RbYO2 (R-3m) by DFT (r2SCAN) → crystallographic density Dx 5.02 g/cm3, ΔE vs. competing phases -115 meV atom⁻¹, crystal binding energy relative to isolated atoms 5.59 eV atom⁻¹